We ran HSE on monoclinic LaO9V3 (P21/m) and found that its calculated least direct gap is 4.22 eV and its calculated band gap with spin-orbit coupling is 4.20 eV.

We ran strained cells' levels (r2SCAN, without spin-orbit coupling) on Cd5TeS4 (I-4m2) and found that its electrons' deformation potential is 4.0 eV.

When monoclinic CsIn5S8 (C2/m) is calculated with r2SCAN+rVV10, the lattice thermal conductivity in its best direction at 300 K by the Boltzmann equation in r2SCAN is 1.31 W/(m K).

When orthorhombic Ba2O7SrTi2 (Fmm2) is calculated with r2SCAN, harmonic, the lowest optical phonon at Γ (negative if imaginary) by r2SCAN is 75 cm⁻¹, the highest phonon at Γ without the LO shift by r2SCAN is 697 cm⁻¹, the lowest phonon among the waves that double the cell (negative if imaginary) by r2SCAN is 38 cm⁻¹, the most imaginary phonon (negative, or 0 if there is none) by r2SCAN is 0 cm⁻¹, the top of the phonon spectrum by r2SCAN is 791 cm⁻¹ and the mean phonon frequency by r2SCAN is 297 cm⁻¹.

When rhombohedral Ca3Se4Sn (R-3m) (temperature: 300, mass of: Se, mass: 127.6) is calculated with Boltzmann equation in r2SCAN, with Se's mass set to 127.6, the share of the lattice thermal conductivity that is tunnelling between modes at 300 K by the Boltzmann equation in r2SCAN, with one element's mass changed is 16.32 %, the share of the heat-carrying phonons' scattering that is by four-phonon collisions at 300 K by the Boltzmann equation in r2SCAN, with one element's mass changed is 14.5 %, the free path beyond which half of the heat is carried at 300 K by the Boltzmann equation in r2SCAN, with one element's mass changed is 19.5 nm, the lattice thermal conductivity along a at 300 K by the Boltzmann equation in r2SCAN, with one element's mass changed is 1.57 W/(m K), the lattice thermal conductivity along b at 300 K by the Boltzmann equation in r2SCAN, with one element's mass changed is 1.57 W/(m K) and the lattice thermal conductivity along c at 300 K by the Boltzmann equation in r2SCAN, with one element's mass changed is 1.38 W/(m K).

We ran r2SCAN, for one domain at 0 K on cubic RuSbTa (F-43m) and found that its size of the longitudinal piezoelectric coefficient d along c is 0.0 pC/N.

When O-phase AlNbTi2 is calculated with r2SCAN with the coupling to phonons, the Sommerfeld coefficient γ in r2SCAN, with any correction for spin-orbit coupling is 9.22 mJ/(mol K²).

When tetragonal Al2GeMgN4 (I-42m) is calculated with a fit to the RPA's screening (on r2SCAN's bands), the inverse range of the screening is 1.39 Å⁻¹.

When orthorhombic Co2Si is calculated with r2SCAN+DMFT at 600 K with a fixed double counting, the resistivity's change with a tenth of the assumed scattering rate is 67 %.

When Li5Ti8O16 (P1) is calculated with r²SCAN, the net moment is 0.00 μB per atom.

We ran r2SCAN+rVV10 on hexagonal AcBiLi(0001) surface (P-6m2) and found that its surface energy is 1.00 J/m².

We ran r²SCAN on YMoO3 (Pnma) and found that its bulk modulus is 191 GPa.

When tetragonal ordered Mg0.5Zn0.5Te (P-4m2) is calculated with evGW0 from r2SCAN, the least direct gap by evGW0 is 3.19 eV.

We ran r²SCAN on orthorhombic Sc4Th (Cmmm) and found that its density is 5.24 g/cm³, its energy above competing phases is 49 meV/atom, its cohesive energy is 4.36 eV/atom and its states at Fermi level is 1.35 per eV per atom.

We ran r²SCAN on D022-Ga3Ti(110) surface (I4/mmm) and found that its surface energy is 1.45 J/m².

When YAlN2 (Pmc21) is calculated with HSE, the calculated least direct gap is 3.31 eV and the calculated band gap with spin-orbit coupling is 2.66 eV.